compound & space group & case & method & longest distance from Se to its first shell of neighbours [Å] & strain normal to the (001) plane [%] \\
\hline
Ta2Se3 & P21/m & +1.5% biaxial strain in the (001) plane & r²SCAN & 3.185 & -0.873 \\